Calculations on interstitial H (charge 0; as H on metal; nearest metals Zn at 1.7 Å, Zn at 1.8 Å, In at 3.0 Å, In at 3.1 Å and Zn at 3.2 Å) in amorphous oxide of In and Zn in the atomic ratio 1:1 with LAK on r²SCAN geometries (remark: not checked against measurements; a learned potential made the glass; the structure isn't a minimum in HSE06; this form is never the stable one in HSE06) yield a standard deviation of the full EPR spectrum due to In, Ga and H hyperfine splittings of 15.3 mT, a square root of the second central moment of the full EPR spectrum due to In, Ga and H hyperfine interactions without the nucleus contributing most of 9.4 mT and a participation ratio (PR) of the spin density as a fraction of a roughly 160-atom cell of 0.051.